Hf3Se2 [I4/mmm]
functional: r2SCAN+rVV10
remark: metallic, and in good metals electrons carry most of the heat
electronic thermal conductivity by Wiedemann Franz at 300 K (r2SCAN): 26 W/(m K)
bulk over shear modulus: 1.35
longitudinal sound speed: 3.55 km/s
transverse sound speed: 2.17 km/s
mean sound speed: 2.40 km/s
Debye temperature: 258 K
minimum lattice thermal conductivity: 0.58 W/(m K)

Nb₁₂In₃Sb [Pmmm, No. 47]
functional: r²SCAN
field gradient Vzz (Sb): 0.53 ×10²¹ V/m²
field gradient's asymmetry (Sb): 0.54
quadrupole coupling size (Sb): 6.98 MHz
highest NQR line (Sb): 1.99 MHz